Simulation summary

formula; case; method; Bader charge of Zr (one atom 2.7 Å from the defect's centre) [e]; Bader charge of Zr (one atom 2.9 Å from the defect's centre) [e]; Bader charge of O (one atom 3.0 Å from the defect's centre) [e]; Bader charge of Zr (one atom 3.0 Å from the defect's centre) [e]; Bader charge of O (one atom 3.1 Å from the defect's centre) [e]; Bader charge of O (mean over 2 atoms 3.3 Å from the defect's centre) [e]
m-zirconium(IV) oxide; C–H complex (C_O–H_i), +3 charge state, on the oxygen site with 3 zirconium neighbors between 2.05 and 2.16 Å; r2SCAN; 2.61; 2.67; -1.37; 2.63; -1.32; -1.35